First-principles data

Task: estimate the binary-encounter-Bethe (BEB) theory on Hartree-Fock orbitals with an ωB97M-V threshold result for gaseous AsCl2(NiPr2) (name: dichloro(diisopropylamino)arsine) (remark: not checked against measurements).
Answer: electron energy at the peak of the ionisation cross section 74 eV

Q: What does binary-encounter-Bethe (BEB) theory on Hartree-Fock orbitals with an ωB97M-V threshold give for gaseous P(NEtMe)2(OH) (name: bis(ethylmethylamino)(hydroxy)phosphine) (remark: not checked against measurements)?
A: The electron energy at the peak of the ionisation cross section is 78 eV.

Task: estimate the binary-encounter-Bethe (BEB) theory on G0W0 levels//ωB97X-D3(BJ) result for gaseous AlH2(tBu) (name: (tert-butyl)dihydridoaluminium) (remark: not checked against measurements).
Answer: electron energy at the peak of the ionisation cross section 66 eV

Task: estimate the binary-encounter-Bethe (BEB) theory on G0W0 levels//ωB97X-D3(BJ) result for gaseous AsO2I (name: iododioxoarsenic) (remark: not checked against measurements).
Answer: electron energy at the peak of the ionisation cross section 74 eV